r2SCAN predicts that bulk InSb (F-43m) in which 3.12% of the indium sites are occupied by scandium (impurity density 4.5×10²⁰ cm⁻³) (periodic array of neutral dopants, at the undoped r2SCAN+rVV10 lattice, no spin-orbit coupling) (remark: not checked against measurements) has a computed bandgap of the undoped material of 0.106 eV and a computed gap between occupied and unoccupied bands of the doped supercell at the sampled k-points of 0.272 eV.

LAK on r2SCAN geometries gives an In atom (neighbours O at 2.09, 2.15, 2.21, 2.24, 2.26 and 2.45 Å; nearest metal In at 3.15 Å; 2.52 Å from the defect) at an O vacancy (charge +2; the missing O was bonded to 3 In; nearest metals In at 2.3 Å, In at 2.5 Å, In at 3.2 Å, In at 3.6 Å and In at 3.7 Å) in non-crystalline In-Zn oxide of metal composition In:Zn = 5:1 (remark: such values missed their lab check, which had only other elements; a learned potential made the glass; includes a lasting rearrangement of the glass) a ¹¹⁵In quadrupolar coupling constant C_Q of 315 MHz and an EFG asymmetry parameter η of 0.16.

rev-vdW-DF2 predicts that the band of the Si-Ge stretch of GeH3 bonded to Si (mixed with the motion of the slab's own bonds; 2 modes per cell) at the reacting site after the step Ge2H6(g) → GeH3* + GeH3* (at the two atoms of one dimer (bare Si and bare Si)) on otherwise H-covered Si0.5Ge0.5(001)-2×1 (2.5 nm² cell) (remark: the product may have lower forms) has a harmonic freq. (intensity-weighted avg.) of 398 1/cm.

r2SCAN predicts that Zr on Mg's site in MgO (Fm-3m) (net spin 0 μB at charge +2 and 1 μB at charge +1) (remark: such values missed their lab check) has an emission FWHM at 0 K for hole capture in charge state +1 of 0.73 eV.

TASK predicts that V_In near the HfO2/In-terminated InAs(001) interface (0.2 Å into the InAs from interface 2, the lower cation-terminated (001) face of InAs against HfO2, at a site bonded to 2 As + 3 O) (remark: one site in one model; shallow levels aren't counted; includes a wider rearrangement of the stack; the defect moves or rebonds away from this site) has a most stable defect charge state with the Fermi energy at the valence-band maximum of InAs of 1 e and a q(E_F = E_CBM), InAs of -1 e.

rev-vdW-DF2 gives the band of the antisymmetric Hf-O stretch of OH bonded to two Hf (mixed with the symmetric Hf-O stretch of OH bonded to two Hf; Hf-O stretch of OH bonded to two Hf; 2 modes per cell) at the reacting site after the step O-H* + O-HfCl3* → (O)2HfCl2* + HCl (earlier: HfCl4 binds at O-H and loses Cl as HCl; one surface proton had also moved) on OH-terminated monoclinic HfO2(001) (7.6 bridging OH nm⁻²) (1.1 nm² cell) (remark: not checked against measurements; the product may have lower forms; less sure, as it couples to atoms that were held) a per-cell infrared absorption intensity for light polarized normal to the surface of 7.0 km/mol.

PBEsol gives the band of the symmetric N-H stretch of NH2 bonded to Hf and N (one mode per cell) at the reacting site after the step N-HfCl3* + N2H4 → N-HfCl2(NHNH2)* + HCl (earlier: HfCl4 binds at N-H and loses Cl as HCl) on β-Si3N4(0001) with 6.0 NH2 and 6.0 NH per nm² (1.5 nm² cell) (remark: the product may have lower forms) an average bond length for the stretching mode of 1.027 Å.

binary-encounter-Bethe (BEB) theory on Hartree-Fock orbitals with an ωB97M-V threshold gives gaseous ZnEt(OSiMe3) (name: ethyl(trimethylsiloxo)zinc) (remark: this method missed its lab check) a peak electron-impact TICS of 21.2 Å².

DD-r2SCAN gives P on N's site next to a vacancy of N in wurtzite GaN (P63mc) (net spin 0 μB at charge +1 and 1 μB at charge 0, in a metastable form at charge +1) (remark: such values missed their lab check) a vertical photoionization energy for electron emission from charge state 0 of 1.61 eV, a vertical emission energy for radiative capture of a hole by the defect in charge state 0 of 2.08 eV and a vertical valence-band-to-defect transition energy, initial charge +1 of 3.65 eV.

RPBE//r2SCAN+rVV10 gives the ligand transfer F* + CCl4 → Cl* + CFCl3, which hands Cl to a top Al atom (originally bonded to 4 F and 2 O) on glassy AlOF (1.39 nm² cell) (remark: not checked against measurements; includes a rearrangement after desorption; one site of one small amorphous model; the starting site has a lower form) an energy of the desorbed gaseous product relative to its adsorbed state of -1.46 eV.

r2SCAN+rVV10//rev-vdW-DF2 predicts that H2O* → OH* + H* on the Al-terminated D0₂₃ ZrAl3(110) surface (remark: the same calculation in rev-vdW-DF2 missed its lab check) has a forward activation barrier from the adsorbed reactant of 0.49 eV and a saddle-point energy with respect to the gaseous reactant of -0.18 eV.

r2SCAN+rVV10 predicts that iridium (100) surface, bare before adsorption, with 10.2 × 10¹⁴ I atoms/cm² adsorbed (1.18 nm² cell) (remark: a rebuilt layer, which a real surface needn't reach) has a mean net atomic charge (Bader) before modification, surface Ir that gains 1 added I neighbors of -0.06 e, a mean net atomic charge (Bader) after modification, surface Ir with 1 added I neighbours of -0.02 e, a mean Ir–Ir back-bond length before modification, for back bonds that stay intact, surface Ir bonded to 1 of the added I of 2.672 Å and a mean Ir–Ir back-bond length after modification, intact back bonds of surface Ir bonded to 1 added I of 2.682 Å.

r2SCAN+rVV10 gives a C atom (bonded to 3 H and O) of intact adsorbed SiMe3(OMe) on clean (001) face of TiSi2 in the C54 structure (coverage 0.64 per nm²) (remark: the thin slab distorts; the surface is metastable, as it has a lower form; at best metastable, as a reacted form is lower; a bond of the surface opens) a carbon–hydrogen bond length of 1.09 Å, a carbon–oxygen bond length of 1.46 Å and a height z (z = 0 at the top heavy atom of the adsorbate-free surface) of 2.7 Å.

r2SCAN gives a Ga atom (with a share of the trapped electrons; neighbours O at 1.84, 1.97 and 1.98 Å; nearest metal Ga at 2.41 Å; 3.88 Å from the defect) at interstitial H (charge -1; as a hydroxyl; nearest metals Ga at 2.4 Å, Ga at 2.6 Å, Ga at 2.7 Å, Zn at 3.0 Å and Ga at 3.2 Å) in amorphous Ga-Zn oxide (Ga:Zn = 5:1) (remark: not checked against measurements; a learned potential made the glass; metals trap two of the electrons; without the cell's charged background, about 0.2 eV higher per unit of positive charge; with the core hole its sign may differ) a Ga 1s binding energy shift without final-state effects, relative to the Ga average in the defect-free film of -0.08 eV and a ΔE_B(Ga 1s, initial state) with respect to the same site in the defect-free cell of -0.32 eV.

r2SCAN ΔSCF on r2SCAN+rVV10 geometries gives a C atom (in C2H7O2Si; bonded to 3 H and O) of the adsorbed product of the step O-SiMe(OMe)2* + H2O → O-SiMe(OH)(OMe)* + MeOH (earlier: SiMe(OMe)3 binds at O-H and loses OMe as MeOH) on a-SiO2 functionalized with OH at 4.1 groups/nm² (coverage 0.69 per nm²) (remark: not checked against measurements; one small patch, and a learned potential made the glass; the surface is metastable, as it has a lower form; the product may have lower forms) a core-level C 1s binding-energy shift (relative to C bonded to 3 H and O in gaseous SiMe(OMe)3) of 0.04 eV, an initial-state part of the C 1s shift (relative to C bonded to 3 H and O in gaseous SiMe(OMe)3) of 0.75 eV and a final-state (screening) part of the C 1s shift (relative to C bonded to 3 H and O in gaseous SiMe(OMe)3) of -0.71 eV.

r2SCAN molecular dynamics gives the recoil ejection of H from the surface of fully H-terminated Si(111) surface dosed with a further 5.2 H atoms per nm² (kick along the outward normal to the H atom, which has 1 H-Si bond to the surface and is outermost, 1.15 nm² cell at 0 K) (remark: this method missed its lab check on differences between elements' cohesive energies; from the kinematics of one elastic head-on hit from behind, so not a sputtering threshold) a binary-collision lower limit on the He ion energy needed for the threshold recoil of 6.50 eV, a binary-collision lower limit on the Ne ion energy needed for the threshold recoil of 23.1 eV, a binary-collision lower limit on the Ar ion energy needed for the threshold recoil of 43.5 eV, a binary-collision lower limit on the Kr ion energy needed for the threshold recoil of 88.9 eV, a binary-collision lower limit on the Xe ion energy needed for the threshold recoil of 138 eV and an electron beam energy at the knock-on threshold of 1.92 keV.

HSE06 gives the Ga(Zr)-Vac(O) complex in m-zirconia (charge 0, spin 1/2, on the O site with 3 Zr at a mean 2.09 Å, about C1 symmetry, nucleus: Ga with 5 O at 1.91 to 2.10 Å, part of the defect, 4.29 Å from the atom with the most spin) (remark: this charge is never the stable one; the isotropic part lacks core polarization) an isotropic hyperfine parameter a(⁶⁹Ga) of 403 MHz and a b(⁶⁹Ga) (axial hf term, A∥ = a + 2b) of 10.9 MHz.

PBEsol ΔSCF on r2SCAN+rVV10 geometries predicts that a surface Ga atom (bonded to 3 O, and to Br of the adsorbate; 0.1 Å below the adsorbate-free surface's top heavy atom; Ga-O 1.81 to 1.87 Å, Ga-adsorbate Br 2.41 Å) beside reacted HBr (split into Br (on Ga) and H (on O)) on bare β-Ga2O3 (010) surface (coverage 0.73 per nm²) (remark: its lab check passed, but had no case like this; the surface is metastable, as it has a lower form; other products may be lower) has a binding energy offset of the gallium 2p3/2 photoemission peak from the substrate's own peak of 0.90 eV.

r2SCAN+rVV10 gives a free-standing (011) film of 8 cation layers cut from monoclinic (P21/c) Hf0.5Zr0.5O2 (Hf and Zr in alternate planes, with 1 HCl taken up on each face per 38 Å² cell) (remark: not checked against measurements; sensitive to the arrangement of H) an average bond distance in metal layer 7 counting from the face with the higher vacuum energy of 2.131 Å and an average bond distance in metal layer 8 counting from the face with the higher vacuum energy of 2.137 Å.

r2SCAN predicts that polar orthorhombic (Pca21) ZrO2 with Sc on 6.25% of the cation sites and Cl on 3.12% of the anion sites (stress-free, one quasi-random Zr30Sc2O62Cl2 cell, lowest unconstrained path found for polarization reversal in 32 formula units) (remark: not checked against measurements) has a polarization switching barrier of 43.2 meV per formula unit.

r2SCAN with HSE06 band edges predicts that interstitial Ta in rhombohedral LaAlO3 (R-3c) (remark: a lower state may be missing; spin-orbit coupling matters here, and is left out; less sure for a partly filled d or f shell; r2SCAN misplaces the host's 4f levels; the host's gap may be too narrow) has a (+2/+1) level relative to the valence band maximum of 3.82 eV and a (+2/+1) level's depth below the conduction band minimum of 1.50 eV.

ωB97M-V//r2SCAN+rVV10 predicts that the ligand transfer F* + SiCl3(CH3) → Cl* + SiFCl2(CH3), which hands Cl to a top Li atom (originally bonded to 5 F) on (100)-oriented LiF surface (1.18 nm² cell) (remark: r2SCAN+rVV10 missed its lab check on barriers; a lower path may exist; the product has a lower form) has an overall energy barrier, desorption included (largest energy rise from any state to any later state) of 1.80 eV.

HSE06 on r2SCAN geometries gives an O atom (bonded to 2 In and 1 Ga; 3.92 Å from the defect) at interstitial H (charge +1; as a hydroxyl; nearest metals Ga at 2.3 Å, Ga at 2.4 Å, In at 2.5 Å, Ga at 3.0 Å and In at 3.0 Å) in non-crystalline In-Ga oxide of metal composition In:Ga = 1:2 (remark: such values missed their lab check; a learned potential made the glass; the sign means little, as η is near 1) a C_Q (e²qQ/h) of ¹⁷O of 4.44 MHz.

r2SCAN + one-dimensional multiphonon theory with HSE06 coupling gives C on Ge's site next to P on Ge's site in diamond-cubic Ge (Fd-3m) (net spin 1 μB at charge 0 and 0 μB at charge -1) (remark: the pair isn't bound at some charges; such values missed their lab check badly, and real capture can be far faster) a direct MPE electron capture cross section at 300 K (initial charge 0) of 3.7e-15 cm².

ωB97M-V/SMD//B3LYP-D4 predicts that Si–N bond cleavage by aqueous OH⁻ in the silicon nitride cluster model SiF3-NHSiF3 (3 further explicit waters, etchant at 1 mol/L, an alternative to the lowest path found, associative path) (remark: this method missed its lab check; ωB97M-V's Si-N barriers are far below those from measured etch rates) has a maximum Gibbs energy rise from the reactants or any minimum to a later transition state at 25 °C of 84.7 kJ mol⁻¹.

LC-ωPBE-D3(BJ)/SMD//B3LYP-D4 gives the TiF3-NH2 + HF reaction in water (Ti–N cleavage, cluster model of an oxidized Ti nitride surface) (3 further explicit waters, etchant at 1 mol/L, a path on which the metal first binds the new group) (remark: this method missed its lab check; the change with temperature is unreliable; the metal has fewer neighbors than in many solids, so may react far more easily than its film; the metal may hold too few waters; ωB97M-V's barriers on metals are below measured ones) a log10 of the reaction rate per bond in 1/s from the Eyring equation at 80 °C with 1 M etchant of 3.5.

transition-state theory on r2SCAN+rVV10 with RPBE's prefactor gives one adsorbed Pd atom on an Ni(100) substrate (remark: this method missed its lab check on barriers) a hopping rate per path in the easiest direction at 25 °C of 0.23 s⁻¹, a hopping rate per path in the easiest direction at 100 °C of 98 s⁻¹, a hopping rate per path in the easiest direction at 250 °C of 97000 s⁻¹ and a hopping rate per path in the easiest direction at 400 °C of 4.4e+06 s⁻¹.

ωB97M-V/SMD//B3LYP-D4 gives the transition state in the aqueous oxidation of the Ge-Ge bond of GeH3-GeH3 (a cluster model of germanium) by H2O2 (3 further explicit waters, etchant at 1 mol/L, one-step oxidation; at this point: 2 Ge-O bonds form, Ge-Ge breaks and O-O breaks) a Wiberg bond index of the Ge–Ge bond to the leaving group of 0.79, an IAO charge on the central Ge atom of 0.32 e, an IAO partial charge of the leaving germanium atom of 0.36 e and a Wiberg bond index (WBI) for the incipient Ge–O bond of 0.21.

HSE06 on r2SCAN geometries gives an In atom (bonded to 5 O; 3.05 Å from the defect) at an O vacancy holding two H (charge 0; as two H on metals; the missing O was bonded to 3 In and 1 Ga; nearest metals Ga at 1.8 Å, In at 2.3 Å, In at 2.4 Å, In at 2.5 Å and In at 3.6 Å) in amorphous In-Ga-Zn oxide (In:Ga:Zn = 10:1:1) (remark: such values missed their lab check, which had only other elements; a learned potential made the glass; includes a lasting rearrangement of the glass) a ¹¹⁵In quadrupolar coupling constant C_Q of 201 MHz.

PBEsol gives the band of the Al-O stretch of OH bonded to two Al (one mode per cell) at the reacting site after the step O-H* + SiMe3Cl → O-SiMe3* + HCl on hydroxylated α-Al2O3(0001) surface with 15.3 bridging OH groups per nm² (1.4 nm² cell) (remark: the product may have lower forms) an average bond length for the stretching mode of 1.815 Å.

r2SCAN on HSE06 geometries predicts that Be on Al's site next to C on N's site in wurtzite AlN (P63mc) (charge -1, spin 1/2, about C3v symmetry, nucleus: Al with 4 N at 1.88 to 1.90 Å, 4.32 Å from the atom with the most spin, mean of 6 alike) (remark: the isotropic part lacks core polarization) has an a_iso(²⁷Al) of 1.18 MHz and a ²⁷Al anisotropic hyperfine constant b (A∥ = a + 2b) of 0.35 MHz.

RPBE//rev-vdW-DF2 predicts that Pt(CH3)2(CO)2 adsorbed on Si-terminated PtSi(011) (axes b < a < c) precovered with 3.8 CH3 per nm² (1.58 nm² cell) (remark: the same calculation in rev-vdW-DF2 missed its lab check on clean surfaces) has a chemisorption or physisorption energy (negative if bound) of 0.13 eV.